G0W0@ωB97X-D3(BJ)//ωB97X-D3(BJ) gives gaseous InCl3(OMe2) (name: trichloro(dimethyl ether)indium) (remark: not checked against measurements) a negative of the energy of occupied level 20 relative to vacuum, counted from the highest, degenerate levels grouped of 33.8 eV.